Formula	Symmetry	System	Theory	Remark	Result
La2Ir4RhGe3	No. 115	neutral La-on-Ir antisite defect (site 3 of 3), 30-atom host supercell, chemical potentials taken from the elemental phases	DFT (r2SCAN)	-	formation enthalpy 1.7 eV
LaYO2	No. 166	(10-10) face, 11.0 Å thick film	DFT (r2SCAN)	-	calculated VBM–CBM gap 0.0 eV
ScVAu4	P4/mmm	(101) surface, 12.8 Å film	DFT (r2SCAN)	-	surface energy γ 1.6 J m-2
Ti2Sn	No. 63	(001) face, 11.1 Å thick film	BEEF-vdW	-	electron work function 4.3 eV
BaPtGe3	No. 107	(100) face, 9.1 Å thick film	DFT (r2SCAN)	-	surface energy γ 0.8 J m-2
Sr2Ca3LaTe6	No. 12	K at the Sr position, sublattice concentration 1/6	hybrid DFT (HSE06)	-	energy of substitution 0.6 eV
wurtzite magnesium selenide	No. 186	Sn at the Se position, sublattice concentration 1/24	DFT (r2SCAN)	doubtful: the run may have ended in a false, metastable or unconverged electronic or spin state	calculated energy gap between occupied and unoccupied states 0.000 eV
Mn5Si3-type Zr5Si3	P63/mcm	Fe substituting for Si, 1 in 12	hybrid DFT (HSE06)	-	energy of substitution 3.1 eV
m-zirconia	-	Bi at the Zr position, sublattice concentration 1/16	DFT-PBEsol	-	total magnetization of the cell 1 μB; largest local spin magnetic moment μ_spin 0.146 μB
Mg7Al	No. 139	-	TPSS	doubtful	D(E) averaged from about 0.4 eV below to about 0.4 eV above EF 0.447 states/eV per atom
Cu4Hg2Ge2Te3S5	No. 6	-	WC	doubtful: it includes the strain energy of another functional's geometry	excess enthalpy over a mechanical mixture of Pmn21 Cu2HgGeS4 and Pmn21 Cu2HgGeTe4 38.96 meV/atom
Ca2PtPd	No. 225	(110) face, 7.3 Å thick film	HSEsol	-	calculated VBM–CBM gap 0.0 eV
EuCrO3	-	thin (001)-oriented layer, approximately 8 Å thick	DFT-PBEsol	not the ground state	calculated VBM–CBM gap 0.0 eV
AgCrTiS4	No. 3	-	DFT (r2SCAN)	-	a-axis lattice constant 5.997 Å; b 6.937 Å; cell parameter along the c axis 6.454 Å
SrAu6Ge	No. 166	(11-20) face, 6.9 Å thick film	hybrid DFT (HSE06)	doubtful: it includes the strain energy of another functional's geometry	surface energy γ 0.7 J m-2
CaTlSbCl6	No. 149	(11-20) face, 10.5 Å thick film	mBEEF	doubtful: it includes the strain energy of another functional's geometry	surface energy γ 0.2 J m-2